Computed values

- Ba2TiZrO6 (Amm2): DFT (r2SCAN) enthalpy of formation -3.55 eV per atom
- pyrite-type SiN2: DFT (PBEsol) mean atomic volume 7.3 Å^3/atom
- BaSrPb4Te6 (C2/m), -3.6% uniaxial strain along [010], other dimensions held: hybrid DFT (HSE06) calculated direct gap E_g,dir 1.743 eV
- Sc4Al3N7 (R3m): DFT (r2SCAN) enthalpy of formation -1.79 eV per atom
- HfRh2Fe (P4/mmm): MACE-MPA-0 (machine-learned potential) (remark: not the ground state) lowest ω_opt(Γ) (< 0 if imaginary) 97.23 cm-1
- CsMgAuSe2 (P2/c): DFT (PBEsol) (remark: doubtful: it relaxed to a cell whose proportions differ from the given one's by over 8%) calculated direct gap E_g,dir 2.026 eV
- Si2CN4 (Aea2), +1% biaxial strain in the (001) plane: DFT (LDA) calculated energy gap 4.26 eV
- MoPt4 (I4/m), -0.5% biaxial strain in the (001) plane: DFT (r2SCAN) mean atomic volume 15.1 Å^3/atom
- BaMg2P2O8 (P-3): optB88-vdW mean atomic volume 15.4 Å^3/atom
- Al5As4Sb (I-4m2), +1% uniaxial strain along [001], other dimensions held: DFT (PBEsol) energy relative to the unstrained structure 0.702 meV atom⁻¹, uniaxial stress (+ tensile, − compressive) 0.989 GPa
- YTiN2 (R-3m): DFT (PBEsol) Debye temperature Θ_D from the average sound velocity 753.1 K
- SbBPAs (Pmm2): hybrid DFT (HSE06) (remark: doubtful: it includes the strain energy of another functional's geometry) enthalpy of formation 0.10 eV per atom